Calculated properties

δ-phase ZnCl2(100), reaction Zn(CH3CN)* + 2 Cl* → Zn vacancy + ZnCl2(CH3CN)(g) at a top Zn atom (originally bonded to 4 Cl), periodic surface cell, 1.82 nm² in area by ωB97M-V//r2SCAN+rVV10 (remark: not checked against measurements) → energy required for desorption of the etch product 2.38 eV
Ga2O3(010) (β phase, bare surface), reaction GaCl3(PMe3)* + 3 H* (on O) → Ga vacancy holding 3 H + GaCl3(PMe3)(g) at a top Ga atom (originally bonded to 3 O), periodic surface cell, 1.37 nm² in area by ωB97M-V//r2SCAN+rVV10 (remark: not checked against measurements; a state may be metastable; the surface is metastable, as it has a lower form) → energy required for desorption of the etch product 3.21 eV
HfF4(100) + 1 HfF4 unit, reaction Hf(acac)4* → Hf(acac)4(g) at the added Hf atom (originally bonded to 6 F), periodic surface cell, 1.52 nm² in area by HSE06-D3(BJ)//r2SCAN+rVV10 (remark: not checked against measurements; a state may be metastable; crowded by its periodic images) → energy required for desorption of the etch product 2.97 eV
pristine α-Fe2O3(01-12), reaction Fe(acac)3* + 3 H* (on O) → Fe vacancy holding 3 H + Fe(acac)3(g) at a top Fe atom (originally bonded to 5 O), periodic surface cell, 1.35 nm² in area by r2SCAN+rVV10 (remark: not checked against measurements; a state may be metastable; another spin state is close in energy; crowded by its periodic images) → energy required for desorption of the etch product 3.36 eV